DFT results

compound & space group & case & functional & result \\
\hline
GeRuS & Pmn21 & - & DFT-r2SCAN & strongest infrared line 340 cm-1; strongest infrared line's intensity 307 km/mol; total infrared intensity 1413 km/mol; highest polar longitudinal frequency 438 cm-1 \\
BaSb3 & C2/m & electron carriers & HSE06 + SOC & Seebeck coefficient at 300 K (doping 1e+18 per cm³) 6 μV/K; Seebeck coefficient at 300 K (doping 1e+19 per cm³) 6 μV/K; Seebeck coefficient at 300 K (doping 1e+20 per cm³) 3 μV/K; Seebeck coefficient at 300 K (doping 1e+21 per cm³) -33 μV/K \\
InSbSe & Cm & at 600 K & r2SCAN+rVV10 & median free path (heat carriers) 17 nm; median speed (heat carriers) 1.4 km/s; median lifetime (heat carriers) 12 ps \\
SrBiS2F & P4/nmm & - & DFT-HSE06 & electronic permittivity 9.78; refractive index 3.13; birefringence 1.322; reflectance below the gap 0.266; electronic polarisability 20.1 Å³ per formula unit \\